First-principles data

## gaseous (cyclopentadienyl)trimethoxotitanium (TiCp(OMe)3), C atom (bonded to H, 2 C and Ti; one of 5 alike), isolated molecule
RPBE ΔSCF on r2SCAN+rVV10 geometries results
C 1s core-electron binding energy (CEBE) relative to vacuum after calibration to a single measured line: 290.12 eV
C 1s CLS relative to C coordinated to 4 H in an isolated CH4 molecule: -0.72 eV

## non-crystalline SiO2 carrying 4.1 Si-CH3 terminations per nm² of surface, C atom (in a molecule with no bond to the surface; bonded to 2 H, C and P) of intact adsorbed BuPO3H2, coverage 0.69 per nm²
HSE06 ΔSCF on r2SCAN+rVV10 geometries results
remark: its lab check passed, but had no case like this; one small patch, and a learned potential made the glass
C 1s XPS binding energy referred to the vacuum level of the surface before adsorption and calibrated to a single measured peak: 289.84 eV

## bare Ru(0001), C atom (in C10H9Ru; bonded to 2 C and Ru, and to 3 Ru of the surface) of the adsorbed product of the step RuCp2 → C10H9Ru* + H* (RuCp2 dissociates at a C-H bond of a ring), coverage 0.99 per nm²
PBEsol ΔSCF on r2SCAN+rVV10 geometries results
remark: its lab check passed, but had no case like this; the product may have lower forms
C 1s XPS peak position on a Fermi-referenced binding-energy scale calibrated with one measured line: 284.82 eV

## Si-terminated bare CoSi2(111) surface (outermost trilayer Si-Co-Si), C atom (in C4CoO4; bonded to O and Co; C-O 1.14 Å, C-Co 1.79 Å; one of 2 alike) of reacted Co2(CO)8 (split into 2 × C4CoO4 (on Co and Si)), coverage 0.91 per nm²
RPBE ΔSCF on r2SCAN+rVV10 geometries results
remark: its lab check passed, but had no case like this; other products may be lower
C 1s XPS peak position on a Fermi-referenced binding-energy scale calibrated with one measured line: 285.97 eV

## gaseous imidazole, C atom (bonded to H, C and N; the higher in binding energy of 2 such), isolated molecule
r2SCAN ΔSCF on r2SCAN+rVV10 geometries results
C 1s core-electron binding energy (CEBE) relative to vacuum after calibration to a single measured line: 291.27 eV
C 1s CLS relative to C coordinated to 4 H in an isolated CH4 molecule: 0.43 eV
initial-state term of ΔEB(C 1s) relative to C attached to 4 H in CH4 gas: 1.44 eV
C 1s BE shift due to final-state effects, referenced to C with 4 bonded H neighbors in CH4 vapor: -1.01 eV

## bare Mo(110), C atom (bonded to 3 H and C) of intact adsorbed EtOH, coverage 0.89 per nm²
r2SCAN ΔSCF on r2SCAN+rVV10 geometries results
C 1s XPS peak position on a Fermi-referenced binding-energy scale calibrated with one measured line: 285.65 eV

## gaseous pentamethylcyclopentadiene (C5Me5H), C atom (bonded to 3 H and C; C-C 1.53 Å), isolated molecule
PBEsol ΔSCF on r2SCAN+rVV10 geometries results
C 1s core-electron binding energy (CEBE) relative to vacuum after calibration to a single measured line: 290.29 eV
C 1s CLS relative to C coordinated to 4 H in an isolated CH4 molecule: -0.55 eV

## clean NiSi(010) (Pnma setting, b the shortest axis), C atom (in C3NiO3; bonded to O and Ni; one of 2 alike) of reacted Ni(CO)4 (split into C3NiO3 (on Ni and Si) and CO (on Ni)), coverage 0.89 per nm²
PBEsol ΔSCF on r2SCAN+rVV10 geometries results
remark: its lab check passed, but had no case like this; the thin slab distorts; the surface is metastable, as it has a lower form; other products may be lower
C 1s XPS peak position on a Fermi-referenced binding-energy scale calibrated with one measured line: 286.27 eV

## clean α-Al2O3(0001), C atom (bonded to O and 2 C, and to O of the surface) of intact adsorbed hexafluoroacetylacetone (enol), coverage 0.73 per nm²
r2SCAN ΔSCF on r2SCAN+rVV10 geometries results
remark: its lab check passed, but had no case like this; at best metastable, as a reacted form is lower; a bond of the surface opens
C 1s XPS binding energy referred to the vacuum level of the surface before adsorption and calibrated to a single measured peak: 294.31 eV

## monoclinic HfO2(-111) hydroxylated to 2.3 bridged and 2.3 terminal OH groups/nm², C atom (in C3H5O2; bonded to 2 O and C) of reacted EtCOOH (split into C3H5O2 (on Hf) and H (on O)), coverage 0.76 per nm²
PBEsol ΔSCF on r2SCAN+rVV10 geometries results
remark: its lab check passed, but had no case like this; other products may be lower; less sure, as electrons probably drifted into a level that the hole pulls down
C 1s XPS binding energy referred to the vacuum level of the surface before adsorption and calibrated to a single measured peak: 293.58 eV

## bare Ir(111), C atom (bonded to 3 H and Al, and to Ir of the surface) of intact adsorbed AlMe2(OiPr), coverage 0.98 per nm²
r2SCAN ΔSCF on r2SCAN+rVV10 geometries results
remark: its lab check passed, but had no case like this; partly dissociated, with a bond stretched by over 18%
C 1s XPS peak position on a Fermi-referenced binding-energy scale calibrated with one measured line: 283.60 eV

## pristine TiN (100) facet, C atom (bonded to 3 F and C) of intact adsorbed CF3COOH, coverage 0.86 per nm²
PBEsol ΔSCF on r2SCAN+rVV10 geometries results
remark: its lab check passed, but had no case like this; at best metastable, as a reacted form is lower
C 1s XPS peak position on a Fermi-referenced binding-energy scale calibrated with one measured line: 292.38 eV